DFT results

Within LAK on r²SCAN geometries, an O atom (bonded to 1 In, 1 Ga and 1 Zn; 3.56 Å from the defect) at an O vacancy holding one H (charge -1; as H on metal; the missing O was bonded to 2 In, 1 Ga and 1 Zn; nearest metals In at 1.3 Å, In at 2.1 Å, Ga at 2.3 Å, Zn at 2.7 Å and Ga at 3.4 Å) in a-InGaZnO4 obtained at a quenching rate of 3 K ps⁻¹ (remark: such values missed their lab check; a learned potential made the glass; metals trap two of the electrons, and in HSE06 such forms are almost never as stable as charge +1) is found to have a quadrupole coupling C_Q of ¹⁷O of 4.76 MHz.